Calculations on neutral antisite nitrogen on the germanium sublattice in Zr3GeN2 in P63/mmc, No. 194 (supercell of 36 atoms) with PBEsol yield a density of states within about 0.4 eV of the Fermi level of 0.398 states/eV per atom. With RS-DDH, we obtain for a platinum dopant on an indium site in wolframite-type InNbO4 (1 in every 8 substituted) a computed widest gap near the Fermi level of 2.324 eV, a computed gap between filled and empty levels of 2.324 eV, a net spin moment of the cell of 1 μB and a largest spin moment on one atom of 0.573 μB. With r2SCAN+SOC, we obtain for the (11-20) surface of SrYZn2Ga2 in P-3m1 (8.9 Å film) a computed band gap of 0.00 eV. Calculations on Si4C3Sn in R3m, No. 160 with PBEsol yield an elastic Debye temperature of 604.1 K. Calculations on a zinc dopant on a gold site (site 2 of 2) in Sc5ZrAu4 in P4/mmm, No. 123 (1 in every 16 substituted) with r2SCAN yield a substitution energy of 0.84 eV. With HSE06+D3(BJ), we obtain for a tantalum dopant on a titanium site in ZrTiSnS6 in P3m1, No. 156 (1 in every 4 substituted) a computed gap between filled and empty levels of 0.000 eV and a largest spin moment on one atom of 0.287 μB. With LDA, we obtain for a lanthanum dopant on a uranium site (next to 2 Fe and 12 Si) in U3Fe2Si7 in P2/m, No. 10 (1 in every 6 substituted) a density of states within about 0.4 eV of the Fermi level of 1.432 states/eV per atom, a spin polarisation near the Fermi level of 41.93 %, a net spin moment of the cell of 5.491 μB and a largest spin moment on one atom of 1.339 μB. With r2SCAN, we obtain for a neutral In vacancy in PtPd2In in P4/mmm (32-atom cell) a mean outward shift of the defect site's first shell of neighbours of -0.032 Å and a largest shift of a host atom of 0.046 Å.